Calculated properties

| crystal | space group | method | result |
|---|---|---|---|
| RbIBrCl | R3m | LDA | relative permittivity εr (electronic contribution, averaged over directions) 3.625; zero-frequency electronic refractive index (directional average) 1.904; refractive index difference ne − no 0.560 |
| Cd2MgS2Te | Imm2 | r2SCAN | relative permittivity εr (electronic contribution, averaged over directions) 5.418; zero-frequency electronic refractive index (directional average) 2.328 |